DFT results

At the evGW0@r2SCAN level, O₃PbZr in Cm shows a calculated band gap of 3.4 eV.
At the r2SCAN level, CaMg2NAs in P4/mmm shows a volume of 17 Å³/atom.
At the BLYP level, Hf₅Pt₃ in P4̄m2 shows a calculated band gap of 0.0 eV.
According to LDA, Na₂O₆SiTe in R3 has a mean electron effective mass of 0.50 m_e.
According to PET-OMat-S (machine-learned potential), BiIn₃P₂ in I4̄m2 has a mean lattice thermal conductivity at 300 K of 3.926 W/(m K), a lattice thermal conductivity across the c axis at 300 K of 4.612 W/(m K) and a mean lattice thermal conductivity at 300 K with a single isotope of each element of 3.930 W/(m K).
At the r2SCAN level, As₂Ga₅N₂Sb in R3m (biaxial ε_∥ = -1%, (0001) plane) shows an energy relative to the unstrained cell of 2.147 meV/atom and a mean in-plane stress, positive in tension of -1.813 GPa.
At the BLYP level, BaLaNaS₃ in Cmcm shows a mean electron effective mass of 0.62 m_e.
At the HSE06 level, InPt₂W in P4/mmm shows a bulk modulus of 215 GPa.